- orthorhombic dicobalt boride in Fddd, no. 70: r2SCAN magnetic polarization (J = μ_0M) from r2SCAN 1.24 T